First-principles data

crystal  space group  system  method  result
ZnInAlGeN4  I-4  -  r²SCANh  calculated min. direct gap 2.69 eV; density ρ 5.84 g/cm3; energy above the convex hull of competing phases 26 meV atom⁻¹
MnNi4O5  I4/m  -  r²SCAN+U  largest local moment 4.15 μ_B; magnetisation μ0M 0.00 T; energy gain of the FM state over the most stable alternative spin configuration -93 meV per magnetic atom
trifluoramine  P213  -  HSE06  calculated min. direct gap 9.30 eV
Pd3CuO4  Pmna  -  r²SCAN+U  calculated bandgap 0.24 eV
CrV3N4  P-6m2  (20-21) surface, no spin  r²SCAN  γ_surf 3.02 J/m2
CuKCs2SiTe4  P212121  -  r²SCAN  bulk elastic modulus 15 GPa
CuLiB3N3I2  P21  no spin  r²SCAN+rVV10  E_f -1.13 eV per atom
In4B9Se9  P-1  (001) slab  r²SCAN  γ_surf 0.09 J/m2